DFT results

When a neutral Sn vacancy defect (Vac(Sn)) (site 2 of 8) in C1 Si7 Sn8 (P1, triclinic) (32 atoms/cell) is calculated with r2SCAN meta-GGA (remark: doubtful: the result may have an error that comes from the set-up or the analysis), the average outward displacement of the defect's nearest neighbors is 0.534 Å.

When a (100)-oriented surface of Ag2 Ca1 Ge1 S4 (I222, orthorhombic) (13.5-Å-thick slab) is calculated with HSE06 hybrid DFT, the E_surf is 0.29 J/m^2.

When Sb-site Sn (Sn(Sb)) (site 1 of 2) in Ca8 Sb5 Te1 (I-4, tetragonal) (1 of 10 replaced) is calculated with r2SCAN meta-GGA, the energy of substitution is 1.58 eV.

When Co1 Se4 Ti2 (C2/m, monoclinic) is calculated with SevenNet-0 (machine-learned potential), the ΔEf is -0.94 eV atom⁻¹.